Formula & Space group & Theory & Remark & Alloy formation enthalpy from the P4mm parent compounds La2Pd2PAsO2 and La2Pt2PAsO2 [meV per atom] \\
\hline
Pt3PdLa4P2As2O4 & Fmm2 & MACE-MPA-0 (machine-learned potential) & doubtful: the cell and its end members may not have kept one structure & -6.046 \\